Computed values

| crystal | case | functional | electron affinity [eV] |
|---|---|---|---|
| ordered SnS0.5Se0.5 | isolated sheet, +0.8% in-plane uniaxial strain perpendicular to the shortest lattice vector | DFT-PBEsol | 3.5 |